Simulation summary

We ran rSCAN on PtRu (space group R3̄m, #166) and found that its volume per atom is 14 Å³ per atom.

When MgZrCo2 (space group Fm-3m) is calculated with DFT-PBEsol, the mean density of states in a window of roughly ±0.2 eV centred on E_F is 0.422 states/eV per atom, the mean carrier speed at the Fermi energy is 3.454 10⁵ m/s, the G_Hill is 72.18 GPa, the Young's modulus E in the Hill approximation is 185.8 GPa, the elastic constant C11 is 229.0 GPa and the elastic constant C12 is 103.5 GPa.

When InSnCrCl6 (space group P3) (+4.5% shear strain between [1-100] and [11-20]) is calculated with r²SCAN+rVV10, the direction-averaged hole mass m_h (harmonic mean) is 1.856 m_0, the largest on-site spin moment is 2.767 μ_B, the strain energy per atom is 2.416 meV per atom and the shearing stress is 0.701 GPa.

We ran DFT-r2SCAN on Sn4SiGe3 (space group R3m) (+1.5% uniaxial strain along [0001]) and found that its mean density of states in a window of roughly ±0.2 eV centred on E_F is 0.107 states/eV per atom, its strain energy per atom is 1.905 meV per atom and its σ_uniaxial (tensile > 0) is 1.490 GPa.